Q: What does DFT (PBEsol) give for N-substituted O site in an a-HfO2 stack with TiN(111) electrodes on both sides and 5.2 more O per square nanometre (interface #1, 1.3 Å from the electrode's outermost atomic layer, first shell of 1 Hf and 3 Ti, 8.6×10¹³/cm²) (remark: one site in one model)?
A: The number of Bader electrons that the electrode gains from the defect is -0.24 and the Bader charge of the N atom is -1.67 e.